{"formula": "hydroxylated α-Al2O3(0001), with 15.3 bridging OH per nm²", "case": "Al atom (bonded to 3 Br, and to 3 O of the surface) of intact adsorbed AlBr3, coverage 0.73 per nm²", "xc": "r2SCAN+rVV10", "minimum Al–Br bond length [Å]": 2.41, "length of the longest aluminum–bromine bond [Å]": 2.46, "shortest Al–O_surf bond distance [Å]": 1.99, "maximum Al–O bond distance to the substrate [Å]": 2.02, "vertical position with respect to the top non-H surface atom prior to adsorption [Å]": 1.4}